Calculated properties

[PBEsol+DMFT] PdCoO2 delafossite, point defect Na_Pd, 1 out of 7: long-time d-shell moment in the paramagnet (maximum over sites) = 0.060 μB, highest instantaneous on-site magnetic moment of the d electrons = 1.055 μB
[SCC-DFTB (tight binding)] (11-20)-oriented 4H-silver surface, 4.3 Å thick film: surface energy = 1.26 J m-2 [experimental value: Ag (Fm-3m): mean surface energy = 1.14 J/m² (crystal-vapour)]
[HSE] Pd5CuAl6 (space group P2/m), neutral point defect O_i, cell size N_atoms = 24: DOS within ~0.4 eV of EF = 0.206 states/eV per atom
[GGA-PBEsol] BaCa2LaAg4 (space group R-3m): DOS within ~0.4 eV of EF = 0.693 states/eV per atom
[r²SCAN] lithium thioantimonate (Li3SbS4) (space group I-42m), point defect P_Sb, 1 out of 8: ΔE_sub = -0.54 eV
[GGA-PBEsol] Ta3TiCu3 (space group P-6m2): bulk modulus K = 188 GPa
[GGA-PBEsol] Ca6La3AlGa2N3 (space group C2/m): mean interatomic distance between aluminum and its 12 nearest neighbouring atoms = 3.456 Å, mean interatomic distance between gallium and its 12 nearest neighbouring atoms = 3.449 Å
[HISS] La2NiPtO6 (space group P2_1/c), neutral point defect V_O (site 3 of 3), cell size N_atoms = 40: computed max. energy gap near EF = 3.220 eV, computed highest occupied to lowest unoccupied eigenvalue gap = 3.220 eV, net spin magnetic moment per cell = 8 μB, maximum spin magnetic moment on a single atom = 1.752 μB
[HISS] Ba3Sr3Ca (space group P63/m), (0001) surface, 13.7 Å film: computed band gap = 0.00 eV
[SevenNet-0 (machine-learned potential)] Pb6Cd2SeTe7 (space group Pm), neutral point defect Te_Pb (site 5 of 6), supercell size: 32 atoms, reference: pure elements: formation energy = 1.19 eV
[HSE] zinc-blende AlP (space group F-43m), Ni substituting for Al, 1 in 27: net spin magnetic moment per cell = 3 μB, maximum spin magnetic moment on a single atom = 1.379 μB
[PET-OMAD-S (machine-learned potential)] MgHg3Te4 (space group P-43m), point defect Ag_Hg, 1 out of 12: ΔE_sub = 0.48 eV
[LAK] Na3Cu3P2S8 (space group P1): computed band gap = 2.40 eV
[r²SCAN+D3(BJ)] HRhS2 (space group Pmn2_1), freestanding sheet, 1L: cleavage energy = 0.39 J m-2
[MS-B86bl] Co3PdNi (space group Cmcm) (remark: doubtful: it includes the strain energy of another functional's geometry): formation energy = 0.03 eV/atom
[SCAN+rVV10] Mg2MnI6 (space group P-31m): net spin moment = 0.56 μB per atom
[HSEsol] Fe5Ge3 (space group P63/mcm), Ni substituting for Fe (8-fold site), 1 in 20: DOS within ~0.4 eV of EF = 0.369 states/eV per atom, spin polarisation in the vicinity of the Fermi level = -29.30 %, net spin magnetic moment per cell = 52.74 μB, maximum spin magnetic moment on a single atom = 3.149 μB
[GGA-PBEsol] Ag2SnTe3 (space group Fdd2), point defect Cl_Te (site 1 of 3), 1 out of 12: ΔE_sub = -0.46 eV
[HSE] Y2Sc4Sn3O2 (space group I4/mmm), (101) surface, 12.8 Å film: work function φ = 2.93 eV
[optB88-vdW] RuRh5Al6 (space group Immm): DOS within ~0.4 eV of EF = 0.180 states/eV per atom
[HSE] Rh2O3(II)-type ferric oxide (space group Pbcn), point defect Zn_Fe, 1 out of 16: computed max. energy gap near EF = 1.163 eV, computed highest occupied to lowest unoccupied eigenvalue gap = 1.163 eV, net spin magnetic moment per cell = 74 μB, maximum spin magnetic moment on a single atom = 4.190 μB [experimental value: undoped Fe2O3 (α, corundum type, R-3c): band gap = 2.1 eV]
[GGA-PBEsol] ZrMn6Ge6 (space group P6/mmm), point defect Ga_Ge (site 2 of 3), with 5.56% gallium: DOS within ~0.4 eV of EF = 0.598 states/eV per atom, spin polarisation in the vicinity of the Fermi level = 13.15 %, net spin magnetic moment per cell = 33.92 μB, maximum spin magnetic moment on a single atom = 1.991 μB
[r²SCAN+rVV10] (101)-oriented MnGe2 surface (space group I4/mcm), 13.2 Å thick film: DOS within ~0.2 eV of EF = 0.465 states/eV per atom, spin polarisation in the vicinity of the Fermi level = -8.98 %, maximum spin magnetic moment on a single atom = 3.321 μB
[CAM-B3LYP] CaInVF6 (space group P312): computed highest occupied to lowest unoccupied eigenvalue gap = 6.601 eV, maximum spin magnetic moment on a single atom = 1.656 μB